When an inhibitor layer of acetylacetone (enol) (bound by Hacac + OH* → C5H7O2* + H2O) on hydroxylated m-ZrO$_2$($\bar{1}$11), bridging OH coverage 4.5 nm⁻² (1.33 nm² cell, 0.8 molecules per nm²) is calculated with r2SCAN+rVV10, the vdW surface coverage fraction is 0.24, the widest opening diameter is 7.9 Å and the mean top-atom height of the adsorbed molecules above the surface is 3.9 Å.
When an F atom (bonded to Cl, and to Al of the surface) of intact adsorbed ClF3 on amorphous Al2O3 with 7.2 OH per nm² (coverage 0.90 per nm²) is calculated with HSE06 ΔSCF on r2SCAN+rVV10 geometries (remark: its lab check passed, but had no case like this; one small patch, and a learned potential made the glass; the surface is metastable, as it has a lower form; at best metastable, as a reacted form is lower), the F 1s XPS binding energy referred to the vacuum level of the surface before adsorption and calibrated to a single measured peak is 689.65 eV.
When the reaction Ru(tmm)(CO)3 → Ru(tmm)(CO)2* + CO* (Ru(tmm)(CO)3 = tricarbonyl(trimethylenemethane)ruthenium) at a full inhibitor layer of HCOOH (bound by HCOOH → CHO2* + ½ H2; 7.6 per nm²), less one molecule per cell, on bare ruthenium(0001) (1.57 nm² cell, gas at 10 Pa) is calculated with transition-state theory on r2SCAN+rVV10 (remark: not checked against measurements; from a constrained structure, not a true saddle; the inhibitors move aside, over an unknown barrier; the product can fall back, so it assumes a further step that takes 1 s; the top may be a constrained point on the way into the layer; with estimated vibrations), the lg(r$_{net}$ / s⁻¹) per site, competing pathways excluded, T = 150 °C is -7.9, the lg(r$_{net}$ / s⁻¹) per site, competing pathways excluded, T = 250 °C is -9.1 and the lg(r$_{net}$ / s⁻¹) per site, competing pathways excluded, T = 350 °C is -9.9.
We ran ωB97M-V/SMD//B3LYP-D4 on the aqueous oxidation of the Si-Si bond of Si(SiH3)(OH)2-SiH3 (a cluster model of silicon) by H2O2 with NH3 (3 further explicit waters, etchant at 1 mol/L, its parts already together, multistep oxidation) (remark: this method missed its lab check) and found that its Gibbs free energy of activation ΔG‡ at 25 °C for the greatest climb from the reactants or any previously reached minimum is 50.4 kJ mol⁻¹ and its log10 of the per-bond transition state theory rate in s⁻¹ at 25 °C with 1 M preformed etchant complex is 4.0.